We ran DFT-PBEsol on the Σ11 (113)[1-10] symmetric tilt grain boundary in fcc Cu (pulled along its normal at 0 K with the lateral lattice held, 22-site bicrystal 2.5 Å across at its narrowest with boundaries 12 Å apart) (remark: not checked against measurements; too small to tell from the scatter between runs) and found that its change in the ideal tensile strength from the perfect crystal's (that being pulled the same way in its smallest cell) is -1.3 %.
We ran r2SCAN+rVV10 on a C atom (in C2H5; bonded to 3 H and C) of reacted C2H4 (turned into C2H5 (with H from the slab, on Si)) on hydrogen-passivated Si(100)-2×1 surface with a single H on every dimer atom (θ = 0.85 nm⁻²) (remark: other products may be lower) and found that its d(C–H) is 1.09 Å, its internuclear distance of the carbon-carbon bond is 1.52 Å and its z − z(top heavy atom of the adsorbate-free surface) is 1.9 Å.